Simulation summary

According to DFT-r2SCAN, ScZrPt6 in P63/mmc has a formation enthalpy of -1.10 eV atom⁻¹.
According to r2SCANh, La3AgO6 in P2/m has a formation enthalpy of -2.86 eV atom⁻¹.
According to r2SCAN+rVV10, LaAsP in P2_1/c has a formation enthalpy of -1.25 eV atom⁻¹.
At the DFT-r2SCAN level, CaAs2 in I4122 shows a formation enthalpy of -0.68 eV atom⁻¹.
At the r2SCAN+rVV10 level, rock-salt stannous sulfide in Fm-3m shows a formation enthalpy of -0.43 eV atom⁻¹. Experimentally, SnS (Pnma) has a formation enthalpy of -105 kJ/mol.
According to DFT-r2SCAN, CoMn2O4 in I41/amd has a formation enthalpy of -1.86 eV atom⁻¹.
According to r2SCAN+rVV10, Cu3HfTe4 in P-43m has a formation enthalpy of -0.38 eV atom⁻¹.
According to DFT-r2SCAN, Fe3Co4Al in Im-3m has a formation enthalpy of -0.29 eV atom⁻¹.
According to DFT-r2SCAN, magnesium metagermanate ilmenite (nonmagnetic calculation) has a formation enthalpy of -2.35 eV atom⁻¹. In the lab, MgGeO3 (phase not stated) shows a formation enthalpy of -1208.3 kJ/mol (298 K).
At the DFT-r2SCAN level, Sr3Al2O6 in R-3c shows a formation enthalpy of -3.19 eV atom⁻¹. Experimentally, Sr3Al2O6 (Pa-3) has a formation enthalpy of -3544.7 kJ/mol (298 K).
According to DFT-r2SCAN, Y3Mg2Cu3 in Cmcm has a formation enthalpy of -0.17 eV atom⁻¹.
According to DFT-r2SCAN, 4H-zinc monosulfide has a formation enthalpy of -0.98 eV atom⁻¹. In experiments on ZnS (phase not stated), the formation enthalpy is -202.9 kJ/mol (298 K).
At the DFT-HSE06 level, HgSnGeAsP in Pm shows a formation enthalpy of 0.00 eV atom⁻¹.
At the r2SCAN+rVV10 level, Bi2GeS4 in R-3m shows a formation enthalpy of -0.34 eV atom⁻¹.
According to DFT-r2SCAN, La3Al2O7 in I4/mmm has a formation enthalpy of -3.48 eV atom⁻¹.
According to DFT-r2SCAN, La3Cu2 in R-3 has a formation enthalpy of -0.08 eV atom⁻¹.
According to DFT-r2SCAN, Ti4C3 in C2/m has a formation enthalpy of -0.83 eV atom⁻¹.
At the DFT-r2SCAN level, Y4PtTe in Pnma shows a formation enthalpy of -1.00 eV atom⁻¹.
According to r2SCANh, ZnHfN2 in P3m1 has a formation enthalpy of -1.20 eV atom⁻¹.
At the DFT-r2SCAN level, Y9In3O2 in P-3m1 shows a formation enthalpy of -1.21 eV atom⁻¹.
At the r2SCAN+rVV10 level, Hg3CdTe4 in P-43m shows a formation enthalpy of -0.25 eV atom⁻¹.
At the DFT-HSE06 level, NaAgGa2O4 in Pc shows a formation enthalpy of -1.59 eV atom⁻¹.
According to DFT-r2SCAN, ScHfRh2 in I4/mmm has a formation enthalpy of -0.99 eV atom⁻¹.
At the DFT-r2SCAN level, RhCu2Ga7 in P4/mnc shows a formation enthalpy of -0.21 eV atom⁻¹.